Simulation summary

the gas-phase reaction PdCl2(tmeda) → PdCl2 + tmeda, tmeda: tetramethylethylenediamine by a collision-limit estimate on r2SCAN-D4//PBE0-D3(BJ) (remark: not checked against measurements; spin-orbit coupling is treated only roughly; the program warned about an electronic state) → log10 of an upper bound on the high-pressure rate constant in s⁻¹ (200 °C) -13.6, log10 of an upper bound on the high-pressure rate constant in s⁻¹ (300 °C) -7.8, log10 of an upper bound on the high-pressure rate constant in s⁻¹ (400 °C) -3.7
gas-phase reaction Hf(NEt2)4 → Hf(NEt2)3 + NEt2 by a collision-limit estimate on r2SCAN-D4//PBE0-D3(BJ) (remark: not checked against measurements) → log10 of an upper bound on the high-pressure rate constant in s⁻¹ (200 °C) -18.9, log10 of an upper bound on the high-pressure rate constant in s⁻¹ (300 °C) -12.0, log10 of an upper bound on the high-pressure rate constant in s⁻¹ (400 °C) -7.1
gas-phase reaction SnFCl3 → SnCl3 + F by a collision-limit estimate on ωB97M-V//PBE0-D3(BJ) (remark: not checked against measurements) → log10 of an upper bound on the high-pressure rate constant in s⁻¹ (200 °C) -32.4, log10 of an upper bound on the high-pressure rate constant in s⁻¹ (300 °C) -23.7, log10 of an upper bound on the high-pressure rate constant in s⁻¹ (400 °C) -17.6
gas-phase reaction CrO2(NH2)2 → CrO2(NH2) + NH2 by a collision-limit estimate on CCSD(T)//PBE0-D3(BJ) (remark: not checked against measurements; a large T1 diagnostic) → log10 of an upper bound on the high-pressure rate constant in s⁻¹ (200 °C) -11.4, log10 of an upper bound on the high-pressure rate constant in s⁻¹ (300 °C) -6.2, log10 of an upper bound on the high-pressure rate constant in s⁻¹ (400 °C) -2.7